Relaxed structures from a DFT study of interstitial H near the interface of amorphous Al2O3 on β-Ga2O3(-201)

They can include metastable forms and reference structures, such as a clean host or a free molecule. Learned potentials proposed many of the starting structures, and made any amorphous part.

A periodic cell (Al48Ga60HO162, net moment 1 μB), relaxed in r2SCAN:
271
Lattice="10.5862 0 0 0.3246 10.5813 0 0 0 25.3893" pbc="T T T"
Al 0.471 9.924 0.033
Ga 5.98 8.674 0.127
Ga 3.691 6.648 0.221
Ga 9.889 2.244 0.349
Ga 7.839 0.138 0.422
Ga 1.702 4.224 0.45
O 3.393 4.846 0.811
O 5.46 6.934 0.778
O 7.618 9.067 1.028
O 0.995 2.658 1.079
O 0.413 5.507 1.064
O 4.774 9.947 1.094
O 9.601 0.462 1.175
O 3.892 1.903 1.232
O 6.216 4.011 1.151
O 8.4 6.126 1.153
O 6.663 1.429 1.252
O 2.619 7.688 1.273
O 10.501 8.487 1.302
O 1.858 10.422 1.309
O 8.819 3.381 1.394
Ga 6.47 5.875 2.016
Ga 4.354 3.754 2.083
Ga 2.09 1.594 2.23
Ga 1.052 7.18 2.242
Ga 8.703 8.017 2.183
Ga 3.224 9.268 2.163
Ga 5.078 0.786 2.418
Ga 7.282 2.892 2.477
Ga 9.393 4.941 2.473
Ga 10.854 10.107 2.631
O 4.952 5.302 3.12
O 7.134 7.353 3.148
O 2.773 3.205 3.153
O 9.908 6.71 3.25
O 3.329 0.377 3.293
O 5.517 2.519 3.326
O 7.678 4.632 3.348
O 2.085 6.024 3.42
O 4.299 8.182 3.409
O 1.503 8.825 3.402
O 9.271 9.441 3.45
O 0.641 1.071 3.486
O 6.468 10.249 3.502
O 8.339 1.76 3.592
O 10.534 3.923 3.563
Ga 3.797 6.489 3.952
Ga 6 8.527 4.01
Ga 1.673 4.352 4.069
Ga 7.806 0.096 4.155
Ga 10.021 2.26 4.15
Ga 9.761 6.885 5.123
Ga 3.205 0.523 5.15
Ga 5.387 2.652 5.186
Ga 7.568 4.772 5.196
Ga 1.392 8.953 5.243
O 4.905 0.964 5.72
O 9.271 5.211 5.729
O 0.855 7.28 5.745
O 7.082 3.088 5.753
O 3.074 9.438 5.758
O 4.226 3.845 5.926
O 1.496 4.487 5.935
O 6.417 5.968 5.934
O 3.671 6.61 5.861
O 8.617 8.065 5.937
O 5.87 8.716 5.894
O 7.699 0.267 5.996
O 2.072 1.716 5.964
O 9.88 2.393 5.999
O 10.806 10.168 5.98
Ga 4.855 5.388 6.923
Ga 7.06 7.499 6.94
Ga 4.111 8.353 6.935
Ga 0.516 1.135 6.978
Ga 8.117 2.031 7.009
Ga 2.691 3.255 6.965
Ga 10.299 4.146 6.982
Ga 1.907 6.233 6.953
Ga 9.244 9.59 6.977
Ga 6.267 10.488 6.97
O 9.333 0.781 8.007
O 6.566 1.445 8.021
O 0.928 2.898 7.997
O 8.743 3.574 8.028
O 3.113 5.023 7.981
O 0.362 5.654 8.02
O 5.29 7.127 7.968
O 2.543 7.776 7.965
O 7.473 9.237 7.985
O 4.732 9.889 7.988
O 1.539 0.082 8.247
O 3.726 2.2 8.218
O 5.882 4.331 8.204
O 8.089 6.448 8.209
O 10.275 8.536 8.23
Ga 3.254 0.507 8.753
Ga 5.414 2.651 8.78
Ga 7.569 4.782 8.755
Ga 9.788 6.854 8.783
Ga 1.396 8.96 8.764
Ga 0.811 3.042 9.843
Ga 2.983 5.162 9.841
Ga 5.176 7.266 9.825
Ga 7.358 9.376 9.839
Ga 9.218 0.903 9.851
O 2.499 3.483 10.428
O 4.668 5.606 10.444
O 6.861 7.705 10.432
O 9.043 9.817 10.441
O 0.294 1.391 10.484
O 5.88 0.002 10.622
O 3.135 0.648 10.628
O 7.459 4.92 10.641
O 4.014 8.449 10.62
O 1.263 9.095 10.638
O 8.082 2.101 10.683
O 5.316 2.786 10.658
O 10.24 4.215 10.677
O 1.833 6.34 10.678
O 9.67 6.989 10.663
Ga 1.386 0.265 11.605
Ga 6.49 1.531 11.649
Ga 3.559 2.416 11.645
Ga 8.633 3.705 11.56
Ga 4.658 9.985 11.616
Ga 5.693 4.548 11.693
Ga 0.271 5.773 11.688
Ga 7.889 6.657 11.694
Ga 2.471 7.876 11.655
Ga 10.097 8.727 11.653
O 2.01 1.795 12.65
O 10.737 10.287 12.639
O 4.746 1.183 12.717
O 6.952 3.314 12.735
O 4.145 3.957 12.688
O 6.339 6.07 12.713
O 8.544 8.176 12.687
O 2.886 9.615 12.672
O 9.121 5.417 12.764
O 0.688 7.54 12.794
O 5.685 8.924 12.846
O 7.522 0.456 12.868
O 1.309 4.694 12.884
O 9.669 2.657 13.02
O 3.469 6.865 12.963
Ga 9.227 0.819 13.38
Ga 0.943 3.009 13.432
Ga 7.368 9.347 13.423
Ga 2.993 5.17 13.462
Ga 5.173 7.277 13.465
H 9.217 3.148 13.822
Al 2.795 9.739 14.439
Al 4.665 1.215 14.514
Al 6.84 3.397 14.525
Al 9.142 5.548 14.574
Al 0.572 7.656 14.604
O 4.45 10.162 14.949
O 6.29 1.774 15.004
O 8.599 3.839 14.957
O 0.186 5.987 15.123
O 1.303 0.257 15.161
O 9.104 0.99 15.204
O 0.753 2.919 15.248
O 5.67 4.553 15.227
O 2.169 8.246 15.171
O 2.883 5.054 15.275
O 8.011 6.681 15.324
O 5.332 7.388 15.318
O 7.273 9.499 15.269
O 3.529 2.316 15.364
O 9.99 8.767 15.41
Al 1.879 1.713 16.036
Al 6.429 6.102 15.951
Al 7.297 0.691 16.131
Al 4.062 3.905 16.113
Al 5.562 9.064 16.166
Al 10.513 10.356 16.195
Al 9.673 2.718 16.279
Al 8.463 8.304 16.439
Al 1.365 5.164 16.454
O 7.978 2.315 17.024
Al 2.349 8.313 16.977
O 5.647 0.136 17.063
O 0.115 1.377 17.153
O 10.469 4.18 17.197
O 1.51 6.784 17.348
O 6.749 8.07 17.341
O 3.956 9.052 17.264
O 8.719 10.226 17.252
O 2.645 4.164 17.438
O 6.962 5.242 17.391
O 1.046 9.463 17.464
O 2.613 1.036 17.567
O 5.099 3.522 17.671
O 9.318 7.197 17.709
Al 4.102 0.137 17.93
Al 6.983 3.409 18.1
Al 1.087 0.425 18.314
Al 8.232 5.936 18.377
Al 3.81 4.105 18.735
Al 0.339 7.418 18.703
Al 7.797 0.505 18.854
Al 10.225 4.098 18.942
O 8.472 4.245 19.002
Al 6.627 8.251 19.124
O 6.64 1.897 19.152
O 10.71 5.741 19.562
O 2.107 7.895 19.621
O 4.383 0.431 19.673
O 4.177 5.554 19.659
O 7.488 6.791 19.728
O 4.923 8.329 19.711
O 7.55 9.607 19.721
O 9.16 0.673 19.896
O 0.48 2.858 19.859
O 10.306 8.576 19.931
O 1.183 0.156 19.976
O 3.493 2.922 20.004
Al 3.61 7.166 20.123
Al 5.229 2.054 20.279
Al 1.95 3.055 20.833
Al 4.423 9.701 20.805
Al 10.54 1.258 20.922
Al 1.238 9.085 20.871
Al 9.068 9.585 20.891
O 5.826 3.708 20.955
Al 5.039 5.285 21.34
Al 0.336 5.813 21.316
Al 7.995 6.482 21.406
O 1.675 4.649 21.672
O 9.251 5.225 21.835
O 4.097 6.847 21.802
O 2.926 9.409 21.774
O 8.655 8.017 21.936
O 10.61 10.223 21.93
O 5.414 1.461 21.97
O 1.579 1.81 21.964
O 0.917 7.321 22.001
O 6.414 6.224 22.079
O 5.563 9.3 22.079
O 9.505 2.196 22.234
O 8.155 10.543 22.313
Al 6.172 0.054 22.749
Al 5.62 3.119 22.764
O 4.298 4.386 22.755
Al 5.492 7.63 22.834
Al 8.902 3.72 22.899
Al 9.266 0.636 23.228
Al 2.661 4.745 23.178
O 7.203 3.69 23.485
Al 3.113 9.399 23.568
Al 1.748 1.706 23.691
Al 0.991 7.359 23.74
Al 8.636 8.27 23.691
O 6.926 7.946 23.994
O 3.068 0.52 24.101
O 2.073 3.393 24.154
O 2.207 6.124 24.207
O 9.879 7.022 24.237
O 4.278 8.149 24.185
O 1.533 8.943 24.261
O 0.246 1.013 24.358
O 5.285 2.403 24.404
O 9.769 4.133 24.4
O 9.421 9.713 24.402
O 6.211 10.484 24.499
O 8.271 1.656 24.668
Al 4.503 0.957 25.15
Al 6.832 2.868 25.151
Al 9.596 5.638 25.297

A periodic cell (Al48Ga60HO162, net moment 1 μB), relaxed in r2SCAN:
271
Lattice="10.5862 0 0 0.3246 10.5813 0 0 0 25.3893" pbc="T T T"
Al 0.469 9.927 0.033
Ga 5.969 8.68 0.122
Ga 3.684 6.649 0.219
Ga 7.833 0.142 0.421
Ga 9.883 2.247 0.351
Ga 1.699 4.227 0.449
O 3.389 4.847 0.81
O 5.453 6.935 0.77
O 7.611 9.069 1.021
O 0.992 2.66 1.076
O 6.21 4.013 1.146
O 0.411 5.509 1.062
O 4.767 9.95 1.09
O 9.594 0.466 1.176
O 6.654 1.432 1.246
O 3.887 1.907 1.227
O 8.394 6.126 1.15
O 2.609 7.69 1.267
O 10.492 8.489 1.299
O 1.851 10.424 1.306
O 8.813 3.382 1.394
Ga 6.46 5.876 2.011
Ga 4.346 3.753 2.082
Ga 2.081 1.593 2.229
Ga 1.044 7.179 2.238
Ga 8.694 8.017 2.18
Ga 3.215 9.268 2.159
Ga 5.068 0.785 2.413
Ga 7.273 2.891 2.474
Ga 9.382 4.939 2.475
Ga 10.844 10.105 2.63
O 4.944 5.301 3.117
O 7.123 7.351 3.139
O 2.767 3.203 3.152
O 9.899 6.706 3.246
O 3.318 0.376 3.287
O 5.508 2.517 3.322
O 7.668 4.627 3.35
O 2.077 6.022 3.414
O 4.29 8.178 3.4
O 1.492 8.821 3.395
O 9.258 9.439 3.446
O 0.631 1.07 3.482
O 6.457 10.245 3.495
O 8.327 1.758 3.589
O 10.525 3.919 3.559
Ga 3.789 6.486 3.951
Ga 5.989 8.523 4.005
Ga 7.793 0.094 4.15
Ga 10.011 2.257 4.149
Ga 1.664 4.35 4.066
Ga 3.191 0.514 5.147
Ga 9.756 6.864 5.119
Ga 5.374 2.643 5.182
Ga 7.557 4.756 5.202
Ga 1.38 8.942 5.237
O 4.892 0.954 5.712
O 9.261 5.193 5.728
O 0.847 7.268 5.736
O 3.063 9.425 5.74
O 7.068 3.072 5.756
O 4.223 3.834 5.939
O 1.489 4.482 5.93
O 6.402 5.952 5.93
O 3.662 6.599 5.858
O 8.607 8.036 5.931
O 5.859 8.698 5.886
O 7.68 0.251 5.992
O 2.059 1.709 5.957
O 9.864 2.383 5.997
O 10.789 10.158 5.965
Ga 4.848 5.38 6.932
Ga 7.053 7.467 6.937
Ga 4.094 8.341 6.927
Ga 0.501 1.124 6.971
Ga 8.1 2.017 7.011
Ga 2.672 3.248 6.962
Ga 10.282 4.134 6.988
Ga 1.896 6.224 6.95
Ga 9.234 9.57 6.959
Ga 6.248 10.471 6.961
O 9.312 0.763 7.995
O 6.545 1.429 8.026
O 0.916 2.893 7.989
O 8.729 3.554 8.036
O 3.103 5.015 7.984
O 0.351 5.646 8.011
O 5.273 7.115 7.97
O 2.524 7.769 7.956
O 7.463 9.197 7.955
O 4.707 9.88 7.961
O 1.527 0.061 8.218
O 3.708 2.193 8.217
O 5.887 4.335 8.222
O 8.074 6.408 8.232
O 10.254 8.521 8.225
Ga 3.234 0.493 8.743
Ga 5.392 2.66 8.758
Ga 7.575 4.745 8.832
Ga 9.777 6.836 8.787
Ga 1.376 8.951 8.764
Ga 9.2 0.903 9.837
Ga 0.787 3.047 9.838
Ga 2.96 5.15 9.844
Ga 5.143 7.231 9.83
Ga 7.371 9.258 9.795
O 0.29 1.371 10.421
O 2.486 3.467 10.421
O 6.843 7.626 10.431
O 8.998 9.82 10.432
O 4.65 5.569 10.451
O 6.117 10.429 10.492
O 3.106 0.629 10.613
O 10.212 4.245 10.628
O 3.97 8.409 10.615
O 1.232 9.098 10.632
O 8.036 2.101 10.664
O 5.341 2.749 10.666
O 7.441 4.834 10.736
O 1.806 6.338 10.66
O 9.646 7.001 10.663
Ga 6.452 1.319 11.364
Ga 1.333 0.281 11.615
Ga 3.531 2.395 11.645
Ga 4.583 9.942 11.61
Ga 8.7 3.666 11.668
Ga 5.674 4.552 11.739
Ga 0.25 5.777 11.674
Ga 7.875 6.636 11.734
Ga 2.424 7.866 11.661
Ga 10.067 8.742 11.658
O 10.679 10.295 12.636
O 4.737 1.149 12.651
O 1.995 1.796 12.656
O 4.134 3.933 12.687
O 6.306 6.073 12.734
O 8.505 8.199 12.684
O 2.848 9.614 12.665
O 7.456 0.497 12.793
O 9.713 2.591 12.842
O 9.123 5.454 12.766
O 0.67 7.566 12.787
O 5.656 8.922 12.834
O 1.286 4.693 12.86
O 3.442 6.851 12.955
H 6.763 2.48 13.129
O 7.003 3.42 13.051
Ga 9.182 0.912 13.332
Ga 0.83 3.005 13.377
Ga 7.335 9.384 13.41
Ga 2.961 5.15 13.452
Ga 5.137 7.282 13.477
Al 2.764 9.784 14.427
Al 4.635 1.248 14.451
Al 9.168 5.596 14.573
Al 0.556 7.718 14.595
O 6.256 1.738 14.936
O 4.419 10.2 14.924
Al 7.03 3.368 15.072
O 8.719 3.991 15.098
O 0.206 6.059 15.122
O 1.277 0.304 15.154
O 9.045 1.024 15.17
O 0.78 2.957 15.216
O 2.146 8.299 15.168
O 2.895 5.089 15.267
O 8.001 6.726 15.329
O 5.304 7.419 15.326
O 7.249 9.517 15.262
O 3.542 2.354 15.355
O 5.699 4.565 15.355
O 9.961 8.814 15.419
Al 1.894 1.761 15.989
Al 6.416 6.165 15.999
Al 7.224 0.689 16.112
Al 4.069 3.945 16.127
Al 9.729 2.852 16.177
Al 5.521 9.1 16.16
Al 10.462 10.435 16.174
Al 1.39 5.232 16.445
Al 8.444 8.281 16.397
O 7.74 2.535 16.761
O 5.601 0.161 17.047
Al 2.306 8.387 16.973
O 10.614 1.455 17.142
O 10.542 4.235 17.198
O 6.732 8.095 17.331
O 3.919 9.105 17.26
O 8.666 10.355 17.27
O 2.675 4.237 17.439
O 1.504 6.844 17.354
O 6.927 5.315 17.459
O 1.005 9.542 17.45
O 2.569 1.102 17.555
O 5.092 3.516 17.727
O 9.309 7.227 17.708
Al 4.057 0.188 17.912
Al 6.946 3.465 18.12
Al 1.027 0.509 18.297
Al 8.259 5.949 18.393
Al 0.331 7.438 18.708
Al 3.803 4.134 18.755
Al 7.783 0.474 18.896
Al 10.256 4.109 18.922
O 8.498 4.229 18.953
O 6.686 1.907 19.127
Al 6.62 8.244 19.12
O 10.692 5.761 19.564
O 2.099 7.923 19.627
O 4.385 0.461 19.653
O 4.171 5.582 19.672
O 7.503 6.799 19.74
O 4.918 8.344 19.705
O 7.54 9.591 19.747
O 9.153 0.672 19.916
O 0.485 2.865 19.853
O 10.302 8.591 19.936
O 1.172 0.187 19.955
O 3.49 2.941 20.015
Al 3.599 7.191 20.132
Al 5.244 2.075 20.251
Al 1.948 3.06 20.838
Al 4.428 9.727 20.79
Al 10.537 1.268 20.929
O 5.836 3.728 20.929
Al 1.241 9.118 20.855
Al 9.072 9.582 20.914
Al 5.037 5.304 21.335
Al 0.329 5.821 21.318
Al 7.994 6.493 21.42
O 1.667 4.656 21.671
O 9.245 5.229 21.836
O 4.093 6.865 21.809
O 2.929 9.434 21.76
O 5.432 1.476 21.945
O 10.618 10.231 21.936
O 1.571 1.816 21.967
O 0.916 7.322 22.003
O 8.662 8.022 21.952
O 6.409 6.238 22.081
O 5.561 9.318 22.071
O 9.503 2.204 22.236
O 8.158 10.548 22.319
Al 6.173 0.068 22.745
Al 5.622 3.127 22.75
O 4.295 4.389 22.736
Al 5.487 7.648 22.832
Al 8.9 3.727 22.9
Al 9.267 0.645 23.233
Al 2.661 4.754 23.173
O 7.2 3.697 23.478
Al 3.109 9.412 23.558
Al 1.743 1.716 23.694
Al 0.992 7.366 23.739
Al 8.634 8.274 23.706
O 6.921 7.956 23.993
O 3.064 0.531 24.096
O 2.072 3.404 24.151
O 2.213 6.132 24.205
O 9.879 7.027 24.243
O 4.277 8.169 24.181
O 1.532 8.952 24.256
O 0.241 1.021 24.361
O 5.28 2.408 24.39
O 9.765 4.137 24.401
O 9.421 9.72 24.405
O 6.206 10.494 24.493
O 8.266 1.662 24.666
Al 4.499 0.965 25.144
Al 6.824 2.873 25.144
Al 9.594 5.641 25.298

A periodic cell (Al48Ga60HO162, charge -1), relaxed in r2SCAN:
271
Lattice="10.5862 0 0 0.3246 10.5813 0 0 0 25.3893" pbc="T T T"
Al 0.459 9.938 0.03
Ga 5.967 8.683 0.126
Ga 3.675 6.659 0.224
Ga 9.876 2.256 0.35
Ga 7.827 0.146 0.42
Ga 1.689 4.236 0.45
O 3.379 4.855 0.822
O 5.448 6.94 0.782
O 7.607 9.075 1.031
O 0.984 2.668 1.083
O 0.398 5.516 1.074
O 4.764 9.954 1.106
O 9.591 0.468 1.176
O 3.883 1.912 1.245
O 6.204 4.02 1.168
O 8.386 6.132 1.167
O 6.652 1.435 1.267
O 2.606 7.697 1.285
O 10.488 8.493 1.31
O 1.848 10.43 1.314
O 8.806 3.388 1.406
Ga 6.455 5.883 2.027
Ga 4.342 3.761 2.096
Ga 2.077 1.601 2.237
Ga 8.69 8.025 2.189
Ga 3.212 9.277 2.176
Ga 1.039 7.191 2.258
Ga 5.07 0.791 2.432
Ga 7.273 2.894 2.496
Ga 9.38 4.944 2.49
Ga 10.842 10.113 2.634
O 4.938 5.311 3.128
O 2.762 3.212 3.16
O 7.119 7.36 3.152
O 3.316 0.383 3.301
O 5.508 2.523 3.344
O 9.895 6.716 3.261
O 7.668 4.632 3.369
O 2.079 6.024 3.418
O 4.294 8.181 3.407
O 1.487 8.835 3.414
O 0.629 1.077 3.486
O 9.258 9.446 3.452
O 6.467 10.249 3.506
O 8.338 1.754 3.596
O 10.527 3.916 3.564
Ga 3.785 6.495 3.969
Ga 5.989 8.532 4.023
Ga 1.661 4.357 4.077
Ga 7.801 0.096 4.178
Ga 10.014 2.257 4.174
Ga 9.755 6.893 5.143
Ga 3.186 0.523 5.168
Ga 5.391 2.64 5.215
Ga 7.57 4.757 5.229
Ga 1.373 8.966 5.266
O 4.898 0.945 5.702
O 9.281 5.206 5.712
O 0.864 7.273 5.722
O 3.075 9.42 5.732
O 7.093 3.066 5.754
O 4.232 3.839 5.94
O 1.504 4.491 5.933
O 6.414 5.957 5.945
O 3.674 6.6 5.865
O 8.607 8.065 5.947
O 5.861 8.701 5.896
O 7.692 0.258 6.01
O 2.055 1.72 5.963
O 9.875 2.387 6.012
O 10.782 10.182 5.985
Ga 4.101 8.351 6.946
Ga 0.493 1.139 7.028
Ga 2.687 3.248 6.982
Ga 10.297 4.149 6.991
Ga 4.862 5.376 6.956
Ga 1.903 6.234 6.961
Ga 7.061 7.484 6.967
Ga 9.233 9.603 7.027
Ga 6.253 10.479 6.978
Ga 8.116 2.021 7.066
O 6.524 1.442 7.987
O 0.932 2.913 7.989
O 8.738 3.599 7.994
O 3.116 5.022 7.985
O 0.355 5.663 8.001
O 5.282 7.118 7.974
O 2.535 7.775 7.953
O 7.45 9.219 7.984
O 4.716 9.889 7.975
O 9.314 0.784 8.064
O 1.576 0.033 8.17
O 3.736 2.187 8.206
O 5.903 4.314 8.219
O 8.091 6.414 8.215
O 10.305 8.49 8.17
Ga 3.244 0.507 8.775
Ga 5.417 2.642 8.821
Ga 7.584 4.751 8.836
Ga 9.781 6.848 8.804
Ga 1.389 8.958 8.778
Ga 5.17 7.251 9.845
Ga 0.809 3.039 9.857
Ga 2.986 5.155 9.858
Ga 7.354 9.345 9.854
Ga 9.185 0.924 10.004
O 0.429 1.316 10.305
O 9.078 9.685 10.309
O 7.888 2.27 10.445
O 2.503 3.479 10.408
O 4.676 5.586 10.438
O 6.853 7.675 10.428
O 3.138 0.636 10.628
O 10.218 4.224 10.627
O 1.827 6.343 10.64
O 4.003 8.444 10.596
O 1.263 9.087 10.631
O 6.203 10.572 10.605
O 5.253 2.781 10.672
O 7.469 4.934 10.692
O 9.671 6.974 10.662
Ga 1.343 0.271 11.646
H 9.185 0.925 11.611
Ga 6.486 1.545 11.63
Ga 8.654 3.649 11.641
Ga 2.459 7.87 11.648
Ga 4.646 9.989 11.621
Ga 3.522 2.412 11.674
Ga 5.694 4.537 11.724
Ga 0.257 5.763 11.685
Ga 7.892 6.639 11.722
Ga 10.094 8.744 11.675
O 1.962 1.816 12.643
O 4.708 1.181 12.716
O 6.92 3.308 12.738
O 4.126 3.961 12.686
O 6.321 6.071 12.726
O 8.522 8.197 12.664
O 2.91 9.607 12.655
O 1.31 4.689 12.847
O 9.114 5.443 12.78
O 0.692 7.493 12.764
O 5.669 8.904 12.827
O 10.831 10.151 12.799
O 7.393 0.493 12.941
O 9.674 2.706 12.945
O 3.46 6.85 12.94
Ga 9.223 0.894 13.215
Ga 0.814 3.024 13.404
Ga 7.345 9.361 13.414
Ga 2.967 5.161 13.46
Ga 5.152 7.274 13.471
Al 2.793 9.745 14.419
Al 4.673 1.218 14.514
Al 6.885 3.39 14.533
Al 9.136 5.5 14.597
Al 0.559 7.65 14.569
O 4.452 10.16 14.945
O 6.28 1.79 15.039
O 9.093 0.985 15.129
O 8.522 3.898 15.118
O 0.189 5.982 15.114
O 2.163 8.243 15.138
O 1.322 0.259 15.167
O 0.762 2.944 15.239
O 5.663 4.544 15.211
O 2.884 5.065 15.272
O 8.013 6.688 15.32
O 5.326 7.38 15.319
O 7.259 9.484 15.262
O 3.531 2.318 15.36
O 9.991 8.749 15.393
Al 6.433 6.081 15.921
Al 1.871 1.733 16.018
Al 7.337 0.672 16.071
Al 4.069 3.907 16.092
Al 10.513 10.37 16.117
Al 9.644 2.729 16.193
Al 5.563 9.063 16.165
Al 1.354 5.157 16.436
Al 8.465 8.305 16.417
Al 2.338 8.314 16.938
O 5.648 0.122 17.076
O 0.103 1.376 17.114
O 7.989 2.232 17.089
O 10.474 4.184 17.187
O 8.729 10.2 17.214
O 1.513 6.786 17.345
O 6.747 8.074 17.338
O 3.942 9.05 17.261
O 2.644 4.172 17.431
O 6.923 5.251 17.396
O 1.035 9.45 17.444
O 2.604 1.044 17.56
O 5.092 3.519 17.666
O 9.31 7.197 17.704
Al 4.091 0.143 17.916
Al 6.974 3.404 18.081
Al 1.067 0.42 18.271
Al 8.204 5.951 18.357
Al 3.807 4.116 18.719
Al 0.328 7.433 18.676
Al 7.793 0.559 18.777
Al 10.212 4.112 18.913
O 8.459 4.262 18.988
Al 6.626 8.282 19.104
O 6.617 1.925 19.172
O 10.705 5.752 19.555
O 2.098 7.908 19.64
O 4.362 0.447 19.672
O 4.172 5.561 19.664
O 7.477 6.814 19.72
O 4.922 8.343 19.715
O 7.542 9.648 19.69
O 1.156 0.178 19.947
O 9.132 0.698 19.878
O 0.456 2.882 19.865
O 10.294 8.59 19.92
O 3.486 2.945 20.007
Al 3.607 7.177 20.11
Al 5.212 2.068 20.282
Al 1.935 3.071 20.82
Al 1.224 9.111 20.845
Al 9.045 9.619 20.848
Al 4.407 9.715 20.797
Al 10.517 1.282 20.889
O 5.812 3.721 20.985
Al 5.026 5.3 21.343
Al 0.325 5.825 21.301
Al 7.984 6.502 21.39
O 1.662 4.662 21.675
O 9.237 5.244 21.839
O 4.085 6.865 21.801
O 2.908 9.435 21.773
O 8.636 8.04 21.923
O 10.592 10.249 21.914
O 5.388 1.478 21.984
O 1.571 1.826 21.957
O 0.895 7.326 22.009
O 6.406 6.242 22.077
O 5.538 9.319 22.088
O 9.49 2.216 22.237
O 8.137 10.558 22.316
Al 6.154 0.072 22.749
Al 5.605 3.138 22.772
O 4.288 4.415 22.778
Al 5.479 7.644 22.827
Al 8.888 3.742 22.898
Al 9.258 0.648 23.211
Al 2.644 4.76 23.176
O 7.191 3.706 23.502
Al 3.099 9.412 23.561
Al 1.735 1.72 23.68
Al 0.972 7.37 23.74
Al 8.622 8.29 23.673
O 6.913 7.963 23.994
O 3.054 0.532 24.109
O 2.058 3.406 24.157
O 2.189 6.134 24.22
O 9.859 7.039 24.246
O 4.264 8.159 24.191
O 1.521 8.952 24.264
O 0.235 1.026 24.358
O 5.272 2.419 24.419
O 9.753 4.147 24.41
O 9.411 9.727 24.399
O 6.199 10.498 24.505
O 8.258 1.67 24.68
Al 4.49 0.97 25.156
Al 6.822 2.882 25.16
Al 9.581 5.654 25.305
